Computed values

compound & symmetry & case & functional & remark & result \\
\hline
SnSi7C8 & Cm, monoclinic & - & DFT-PBE & - & theoretical widest gap in the density of states around E_F 1.627 eV; theoretical gap between the highest occupied and lowest unoccupied levels 1.627 eV \\
PtTiSTe3 & Pm, monoclinic & Sb_Te defect (site 2 of 3), 1 out of 12 & PBE+D3(BJ) & - & a 5.860 Å; b-axis length 3.770 Å; length of lattice vector c 6.291 Å; mean dopant–neighbour distance over the 3 closest atoms 2.754 Å; volumetric strain based on volume per atom -0.598 % \\
AlGa3Sb4 & P3m1 & - & MACE-MPA-0 (machine-learned potential) & doubtful: the cell and its end members may not have kept one structure & alloy formation enthalpy from the P63mc parent compounds AlSb and GaSb -1.693 meV per atom \\
Ge8S4TeSe3 & Cm, monoclinic & - & DFT (LDA) & doubtful: it includes the strain energy of another functional's geometry & alloy formation enthalpy from the Pmn21 parent compounds Ge2SSe and Ge2STe 8.022 meV per atom \\
BaPbHfZrO6 & Pmmm & - & HSE03 & - & theoretical E_g 4.4 eV \\
Y2LaH6F3 & R-3m, rhombohedral & - & DFT-PBEsol & - & orientationally averaged electronic relative permittivity ε_r,∞ 4.714 \\
Sb2Se2Te & R-3m, rhombohedral & two-dimensional crystal, 1-layer slab & PBE0@PBE & - & theoretical lowest direct band-gap energy E_dir 2.007 eV \\
GeBiInSe4 & - & sheet & MACE-MPA-0 (machine-learned potential) & - & formation enthalpy -0.4 eV per atom \\